CaCdCu4Si2Te8 (Amm2) by DFT-PBEsol => harmonic average of the effective mass of holes over crystal directions 0.150 m₀, excess enthalpy over a mechanical mixture of I-42m Cu2CaSiTe4 and I-42m Cu2CdSiTe4 9.113 meV/atom
CdMg4Te6Zn (Cm) by DFT-r2SCAN => harmonic average of the effective mass of holes over crystal directions 0.517 m₀, excess enthalpy over a mechanical mixture of Cm CdZn5Te6 and Cm CdMg5Te6 8.537 meV/atom
FrNa2AsS4 (I-42m) by r2SCAN+D3(BJ) => harmonic average of the effective mass of holes over crystal directions 1.329 m₀
MnO6Pd2 (P-31m), sheet, thickness 1 layer by r2SCAN+rVV10 => harmonic average of the effective mass of holes over crystal directions 5.471 m₀, highest spin moment of any atom 2.683 μ_B
Bi4Cs4HgRb4Zn (C2/m) by r2SCAN+SOC => harmonic average of the effective mass of holes over crystal directions 1.341 m₀, excess enthalpy over a mechanical mixture of R-3m Cs2Rb2HgBi2 and R-3m Cs2Rb2ZnBi2 0.488 meV/atom
S2SeSr3 (P-3m1) by DFT (LDA) => harmonic average of the effective mass of holes over crystal directions 0.495 m₀
MoS3SeW (P2/m) by LAK => harmonic average of the effective mass of holes over crystal directions 0.807 m₀
Cd4MgHgZn2Te8 (Imm2) by HLE16 => harmonic average of the effective mass of holes over crystal directions 0.320 m₀
AlGa3Hg2Se4Te4 (C2) by DFT-PBEsol => harmonic average of the effective mass of holes over crystal directions 0.183 m₀, excess enthalpy over a mechanical mixture of C2 HgGa2Se2Te2 and C2 HgAl2Se2Te2 1.110 meV/atom
GeN8Si3Sn2 (Cc) by DFT-HSE06 (remark: doubtful) => harmonic average of the effective mass of holes over crystal directions 1.446 m₀
HfPtS3Se (Pm), sheet, thickness 1 layer by r2SCAN+D3(BJ) => harmonic average of the effective mass of holes over crystal directions 0.773 m₀
InGa2Sb3 (Cmc21) by TASK => harmonic average of the effective mass of holes over crystal directions 0.074 m₀
InSb3S6 (Cmc21), sheet, 2 layers by DFT-r2SCAN => harmonic average of the effective mass of holes over crystal directions 1.053 m₀
HOSeY (P2_1/m) by mBEEF (remark: doubtful) => harmonic average of the effective mass of holes over crystal directions 0.889 m₀
AlCl3 (R-3), sheet, 4 layers by rVV10 (remark: doubtful) => harmonic average of the effective mass of holes over crystal directions 2.163 m₀
RhSbSe4 (C2/m) by r2SCAN+D3(BJ) => harmonic average of the effective mass of holes over crystal directions 0.324 m₀